Simulation summary

- Ti$_3$TaFe$_2$Ru$_6$Ge$_4$ (R-3m, No. 166): DFT-r2SCAN mass per unit volume 10.10 g/cm³, energy relative to competing phases 79 meV per atom, E$_{coh}$ 5.84 eV per atom, DOS(E$_F$) 0.20 per eV per atom